DFT results

When an unsupported 0.29-nm-thick nanosheet with (110) faces, made of tetragonal Ta2Si (ditantalum silicide) [I4/mcm, #140] (3-atomic-layer slab, both surfaces Ta-terminated, unrelaxed spacing of 0.75 Å to the subsurface Si layer, T = 300 K, transport along [001]) is calculated with PBEsol + non-self-consistent spin-orbit coupling on rescaled r²SCAN geometries (remark: not checked against measurements; the relaxation wasn't fully converged; functionals differ widely on its moments), the ballistic-limit G/W (chemical potential shift Δμ = -0.2 eV) is 4.07 G₀/nm, the ballistic-limit G/W (chemical potential shift Δμ = -0.1 eV) is 3.98 G₀/nm, the ballistic-limit G/W (chemical potential shift Δμ = +0.1 eV) is 3.71 G₀/nm and the ballistic-limit G/W (chemical potential shift Δμ = +0.2 eV) is 3.14 G₀/nm. When substitutional Er in Ge-I (charge +1, Er relaxed off the site, no free-carrier scattering, 1e20 defects/cm³, 300 K, relaxation-time approximation) is calculated with r²SCAN + T-matrix and Boltzmann transport (remark: this method missed its lab check on dopants that give free carriers; rough, as its electronic state depends on the k-points; sensitive to a small gap between the defect's levels; its structure depends on the supercell's size), the phonon frequency at 50% cumulative lattice thermal conductivity is 0.85 THz and the phonon mean free path at 50% cumulative thermal conductivity is 570 nm. We ran HSE06 on r²SCAN geometries on an H atom (neighbours Ga at 1.55 Å (which has 4 O), Ga at 1.95 Å (3 O); nearest O at 2.54 and 2.55 Å) at an O vacancy holding one H (charge -1; as H on metal; the missing O was bonded to 3 Ga; nearest metals Ga at 1.5 Å, Ga at 1.8 Å, Ga at 2.2 Å, Ga at 3.3 Å and Ga at 3.4 Å) in amorphous Ga2O3 (a-Ga2O3) (remark: such values missed their lab check, which had only other elements; a learned potential made the glass; metals trap two of the electrons) and found that its C_Q (e²qQ/h) of ²H is 0.086 MHz and its η_Q is 0.20. When an unsupported 3.11-nm-thick nanosheet with (111) faces, made of cubic Ir (iridium) [Fm-3m, #225] (slab of 14 atomic layers, ordered F adlayer (7.8 atoms/nm²) on the top surface) is calculated with PBEsol + non-self-consistent spin-orbit coupling on rescaled r²SCAN geometries, the DOS at E_F per conductor atom is 1.01 states/(eV atom). When dissociation of adsorbed SiCl4 into adsorbed SiCl3 and adsorbed Cl on Ni-terminated δ-Ni2Si(100), axes ordered b < a < c, at a PF3 precoverage of 2.9 nm⁻² (surface cell area 1.05 nm²) is calculated with rev-vdW-DF2 (remark: the layer rearranges into a higher form than its reference, and a lower one may exist; the saddle is mainly another motion than the bond's breaking), the Si-Cl bond length in the transition state (breaking bond) is 2.09 Å, the magnitude of the imaginary vibrational wavenumber at the saddle point, slab kept rigid is 72 1/cm, the q_ads(TS), net Bader charge is -0.07 e and the zero-point energy correction to the forward activation energy is -0.02 eV. When a surface Zr atom (bonded to 6 O, and to C of the adsorbate; 1.8 Å below the adsorbate-free surface's top heavy atom) beside reacted CF2 (split into CHFO (with OH from the slab, on Zr) and F (on Zr)) on OH-terminated m-ZrO2(-111) (4.5 bridging OH nm⁻²) (coverage = 0.75/nm2) is calculated with HSE06 ΔSCF on r²SCAN+rVV10 geometries (remark: its lab check passed, but had no case like this; other products may be lower; less sure for a transition metal in a compound), the ΔBE(Zr 3d5/2) vs. the substrate peak is -0.01 eV. We ran ωB97M-V with measured sublimation enthalpies on the reaction Ru(cymene)(chd)(g) + 5 CH3CH2OH(g) → Ru(s) + 5 CH3CHO(g) + 8 C2H4(g) (chd: 1,3-cyclohexadiene, cymene: p-cymene) (remark: this method missed its lab check) and found that its reaction enthalpy ΔH at T = 298 K is 6.27 eV. We ran transition-state theory on HSE06-D3(BJ)//r²SCAN+rVV10 on the ligand transfer F* + SiHCl(CH3)2 → H* + SiFCl(CH3)2, which hands H to a top La atom (originally bonded to 9 F) on LaF3(0001) surface (1.33 nm² surface cell) (remark: r2SCAN+rVV10 missed its lab check on barriers; a higher saddle may lie on the way; a lower path may exist; the barrier may be largely the molecule's release from another site; the products lie above the transition state; the saddle covers only a later part of the step) and found that its lg(r/s⁻¹) per free surface site at 150 °C, starting from the gas at a pressure of 1 Torr is -5.2, its lg(r/s⁻¹) per free surface site at 250 °C, starting from the gas at a pressure of 1 Torr is -4.2, its lg(r/s⁻¹) per free surface site at 350 °C, starting from the gas at a pressure of 1 Torr is -3.6, its log10 of the kinetic constant in s⁻¹ for the adsorbed molecule passing over the barrier at 150 °C is -0.2, its log10 of the kinetic constant in s⁻¹ for the adsorbed molecule passing over the barrier at 250 °C is 2.1 and its log10 of the kinetic constant in s⁻¹ for the adsorbed molecule passing over the barrier at 350 °C is 3.6. We ran r²SCAN+rVV10 on a 4-atom Re cluster on the bare GaN(10-10) surface (minimum-energy surface-parallel geometry) and found that its closest Re···Re contact within the cluster is 2.33 Å, its nearest-neighbor distance to a surface N atom is 1.88 Å, its total Bader charge of the cluster is 0.71 e, its Hirshfeld net spin population N↑ − N↓ of the cluster is 0.1 μB and its cluster–substrate binding energy excluding the relaxation of the detached cluster (positive = bound) is 9.42 eV. We ran DFT-PBEsol on antiferroelectric orthorhombic (Pbca) HfO2 doped with nitrogen at 3.12% of the anion sites and compensated by vacancies at 1.56% of the oxygen sites (in its most stable orientation for a coherent match to the (111) plane of the polar polymorph under +2% biaxial strain, Hf32O61N2 supercell) (remark: not checked against measurements) and found that its smallest pseudocubic lattice constant is 5.045 Å, its intermediate axis length of the pseudocubic unit cell is 5.108 Å and its largest pseudocubic lattice parameter is 5.255 Å. We ran DFT-r2SCAN on W substituting for Ni at the Σ9 (221)[1-10] symmetric tilt grain boundary in CsCl-type NiAl (substituting on the most compressed Ni site, one solute atom per 0.74 nm²) (remark: not checked against measurements) and found that its ΔE_seg from a substitutional site in bulk NiAl (negative = attractive) is 0.29 eV. When a vertically stacked bilayer of SnSSe over ZrS2 (SnSSe ordered Se-Sn-S from below) in AbC AbC stacking (stacking notation starts at the bottom, capitals mark anions, common in-plane lattice imposed on the layers) is calculated with HSE06 on r²SCAN+rVV10 geometries (remark: not checked against measurements), the VBM at Γ relative to the vacuum level above is -6.822 eV, the VBM weight on layer 1 from the bottom is 0.00 %, the VBM weight on layer 2 from the bottom is 100 %, the E_CBM(M) − E_vac (top side) is -5.417 eV, the wavefunction weight on layer 1 from the bottom at the conduction band edge E_c is 86 % and the wavefunction weight on layer 2 from the bottom at the conduction band edge E_c is 14 %. When interstitial hydrogen in amorphous indium gallium zinc oxide (In:Ga:Zn = 1:1:4) (156-atom supercell, sample 2) is calculated with DFT-HSE06 (remark: a learned potential made the glass; the activation energy is too high, to judge by measurements), the macroscopic migration barrier, highest saddle on the easiest long-range path minus deepest-site energy, q = +1 is 1.26 eV. We ran PBEsol on rescaled r²SCAN geometries on the V_N–Br complex in cubic WN (tungsten mononitride) [Pm-3m, #221] (remark: not checked against measurements; the lowest interstitial has a host atom off its site, which may take a high barrier to reach; in the undisturbed crystal it would dissolve less, bind to vacancies much more strongly and perhaps move faster; the small cell strains the interstitial, raising its energy; the small cell strains the trapped impurity, raising its energy) and found that its log10 of the vacancy-to-host-atom ratio at which half of the bromine is trapped at 100 °C is -37.5, its log10 of the vacancy-to-host-atom ratio at which half of the bromine is trapped at 400 °C is -20.4 and its log10 of the vacancy-to-host-atom ratio at which half of the bromine is trapped at 800 °C is -12.5. When an In atom (neighbours O at 2.08, 2.09, 2.11, 2.12 and 2.30 Å; nearest metal Zn at 3.08 Å; 4.62 Å from the defect) at an O vacancy holding one H (charge 0; as H on metal; the missing O was bonded to 1 In, 1 Ga and 1 Zn; nearest metals Ga at 1.7 Å, Zn at 2.2 Å, In at 2.3 Å, Ga at 2.8 Å and Ga at 3.3 Å) in amorphous InGaZnO4 of low density (5.53 g/cm³) is calculated with HSE06 on r²SCAN geometries (remark: a learned potential made the glass; it may ionize in a larger cell; this form is never the stable one in HSE06), the integrated s spin density within the atom's PAW sphere is 0.006 electrons, the p component of the local spin magnetization in the PAW sphere is 0.001 electrons and the n_d↑ − n_d↓ in the atom's PAW sphere is 0.000 electrons. We ran PBE0-D3(BJ)//ωB97X-D3(BJ) on an intermediate of the gas-phase ligand exchange ReF6 + BH3 → ReHF5 + BH2F (doublet, with both the old and the new bonds) (remark: not checked against measurements; strong spin-orbit coupling is left out) and found that its 298 K enthalpy referenced to the isolated reactants is -60.6 kJ/mol. We ran HSE06 on r²SCAN geometries on an O atom (bonded to 2 In and 2 Ga at 1.86 to 2.47 Å) in amorphous In-Ga-Zn-O (In:Ga:Zn = 2:3:1) (defect-free, melt-quenched sample 8) (remark: such values missed their lab check; a learned potential made the glass) and found that its ¹⁷O C_Q is -3.19 MHz. We ran DFT-r2SCAN on an O atom (bonded to 3 Ga; 2.88 Å from the defect) at interstitial H (charge +1; as a hydroxyl; nearest metals Ga at 2.3 Å, Ga at 2.4 Å, Ga at 2.5 Å, Ga at 2.6 Å and Ga at 3.4 Å) in amorphous GaZnO_x (Ga/Zn = 5/1) (remark: such values missed their lab check; a learned potential made the glass; includes a lasting rearrangement of the glass) and found that its ¹⁷O C_Q is 6.52 MHz and its η_Q is 0.31. We ran DFT-r2SCAN on an O atom (bonded to 3 Ga; 2.72 Å from the defect) at interstitial H (charge -1; as H on metal; nearest metals Ga at 1.6 Å, Ga at 1.8 Å, Zn at 2.8 Å, Ga at 3.1 Å and In at 3.2 Å) in amorphous In-Ga-Zn-O (In:Ga:Zn = 1:4:1) (remark: such values missed their lab check; a learned potential made the glass; usually not the lowest form at this charge) and found that its ¹⁷O C_Q is 4.40 MHz and its η_Q is 0.42. We ran DFT-PBEsol on an isolated [110] nanowire with a diameter of 0.99 nm, made of cubic Ni (nickel) [Fm-3m, #225] (periodic cell containing 18 atoms) and found that its Fermi-level DOS per atom is 2.12 states/(eV atom). When P on Si's site next to Sn on Si's site in alpha-quartz SiO2 [P3221] (net spin 1 μB at charge 0 and 0 μB at charge -1, in a metastable form at charge 0) is calculated with DFT-HSE06 (remark: such values missed their lab check), the lattice relaxation energy in charge state 0, starting from the relaxed structure of charge state -1 is 1.64 eV and the lattice relaxation energy in charge state -1, starting from the relaxed structure of charge state 0 is 1.80 eV. We ran ωB97M-V/SMD//B3LYP-D4 on the aqueous oxidation of the Si-Si bond of SiH2(OH)-SiH2BH3⁻ (a cluster model of boron-doped silicon) by peracetic acid (3 further explicit waters, etchant at 1 mol/L, a second alternative to the lowest path found, one-step oxidation) (remark: this method missed its lab check) and found that its Gibbs free energy of activation ΔG‡ at 25 °C for the greatest climb from the reactants or any previously reached minimum is 104.1 kJ/mol. When N on O's site next to Zr on Hf's site in HfO2 [Pca21] (charge 0, spin 1/2, on the O site with 3 Hf at a mean 2.10 Å, about C1 symmetry) is calculated with DFT-HSE06 (remark: the electron may be partly the host's own), the total hafnium spin population is -0.01 electrons, the total nitrogen spin population is 0.84 electrons, the total oxygen spin population is 0.17 electrons and the total zirconium spin population is -0.01 electrons. We ran DD-RSH-CAM on Si_O in orthorhombic ZnMgO2 [Pmc21, #26] (chemically ordered alloy, host site 2a with 2 Mg/2 Zn coordination, d_avg = 1.98 Å) (remark: the host's gap may be too wide) and found that its trap level E_t − E_v (+4/+5) is 2.77 eV, its trap depth E_c − E_t (+4/+5) is 2.96 eV, its trap level E_t − E_v (+3/+4) is 3.93 eV, its trap depth E_c − E_t (+3/+4) is 1.80 eV, its trap level E_t − E_v (+2/+3) is 4.41 eV and its trap depth E_c − E_t (+2/+3) is 1.32 eV. We ran DFT-r2SCAN on Cl_i in hexagonal Ti (titanium) [P63/mmc, #194] (lowest-energy site, Cl coordinated by 6 Ti) and found that its Cl LVM energy (lowest of 3 modes, fixed host) is 42 meV, its Cl LVM energy (middle of 3 modes, fixed host) is 42 meV and its vibrational quantum hν of Cl in a rigid host (stiffest of three modes) is 46 meV. We ran r²SCAN on r²SCAN+rVV10 geometries on a surface Al atom (bonded to 6 Al, and to O of the adsorbate; 0.3 Å above the adsorbate-free surface's top heavy atom) beside the adsorbed product of the step Cu(acac)2 → Cu(acac)* + acac* on bare Al(111) (coverage 0.91 per nm²) (remark: the product may have lower forms) and found that its atoms-in-molecules (AIM) charge on Al in the ground state is 0.76 e and its Bader charge on Al in the core-hole state, including the charge of the hole is -0.38 e. When the metal atom (of those within 4 Å) whose 1s level changes most at an O vacancy (charge +2) in amorphous GaZnO_x (Ga/Zn = 1/1) is calculated with LAK on r²SCAN geometries (remark: such values missed their lab check; a learned potential made the glass; some sites include a lasting rearrangement of the glass), the magnitude of the ⁷¹Ga quadrupole coupling constant C_Q, averaged over 9 sites where the metal is Ga is 36.2 MHz, the magnitude of the weakest ⁷¹Ga NMR quadrupolar coupling C_Q among 9 such Ga sites is 17.2 MHz, the magnitude of the strongest ⁷¹Ga NMR quadrupolar coupling C_Q among 9 such Ga sites is 60.9 MHz and the standard deviation (1σ) of the magnitude of the ⁷¹Ga quadrupolar coupling constant C_Q over 9 sites where that atom is Ga is 18.1 MHz. When a Zn atom (bonded to 4 O and 1 H; to 4 O without the defect; 2.22 Å from the defect) at an O vacancy with one H 4.0 Å away (charge -1; as H on metal; the missing O was bonded to 2 Ga and 2 Zn; the metals nearest to the vacant site are Ga at 1.3 Å, Zn at 1.8 Å, Zn at 2.0 Å, Zn at 3.1 Å and Ga at 3.6 Å) in amorphous In-Ga-Zn-O (In:Ga:Zn = 1:3:6) is calculated with LAK on r²SCAN geometries (remark: such values missed their lab check; a learned potential made the glass; metals trap two of the electrons, and in HSE06 such forms are almost never as stable as charge +1; includes a lasting rearrangement of the glass), the C_Q(⁶⁷Zn) is 22.2 MHz. We ran r²SCAN+rVV10 on a short-circuited capacitor of orthorhombic Pca2_1 Hf0.5Zr0.5O2(001) with HfN(001) electrodes (8 cation planes (ordered alloy), rock-salt HfN under strain to fit the film, abrupt single-domain interfaces, polarization taken relative to cubic fluorite, planes counted from the interface P is pointing away from) (remark: not checked against measurements; the film became distorted at an interface) and found that its mean net Bader charge on the cations of cation layer 1 is 2.59 e, its mean net Bader charge on the cations of cation layer 2 is 2.67 e, its mean net Bader charge on the cations of cation layer 3 is 2.67 e, its mean net Bader charge on the cations of cation layer 4 is 2.67 e, its mean net Bader charge on the cations of cation layer 5 is 2.67 e and its mean net Bader charge on the cations of cation layer 6 is 2.67 e. We ran DFT-HSE06 on Nb_Si in tetragonal HfSiO4 (hafnium silicate) [I41/amd, #141] (μ_i = μ_i(pure element) for every species) (remark: a hybrid suits this metal reservoir poorly; not checked against measurements) and found that its ΔH_f (E_F = E_VBM + E_g/2) is 2.48 eV, its q minimizing the formation energy E_f(q) at E_F = E_g/2 above the VBM is 1 e, its defect formation energy ΔH_D,q (q = +1, E_F = E_V) is -1.14 eV, its defect formation energy ΔH_D,q (q = 0, E_F = E_V) is 3.67 eV, its defect formation energy ΔH_D,q (q = -1, E_F = E_V) is 9.47 eV and its defect formation energy ΔH_D,q (q = -4, E_F = E_V) is 28.93 eV. When Ga on Al's site next to La on Al's site in alpha-Al2O3 [R-3c] (charge +1, spin 1/2, about C1 symmetry, nucleus: O with 4 Al at 1.86 to 1.99 Å, 2.52 Å from the atom with the most spin) is calculated with PBEsol on HSE06 geometries, the Fermi contact hyperfine coupling a_iso of ¹⁷O is -3.73 MHz, the uniaxial hyperfine constant b of the oxygen-17 nucleus (A∥ = a + 2b) is -9.29 MHz, the e²qQ/h for ¹⁷O is 1.76 MHz and the Voronoi spin population of the atom is 0.056 electrons. We ran ωB97X-D3(BJ) on the post-reaction complex of the gas-phase protolysis InHCl2 + H2 → InH2Cl + HCl (spin multiplicity 1) and found that its In–Cl separation for the bond that undergoes scission in the reaction is 2.84 Å, its Mayer bond order for the indium–chlorine bond that undergoes cleavage in the reaction is 0.27, its scissile H–H bond distance is 3.68 Å, its MBO(H–H), bond broken by the reaction is 0.00, its d(In–H) for the bond formed by the reaction is 1.70 Å and its MBO(In–H) for the bond formed during the reaction is 0.95.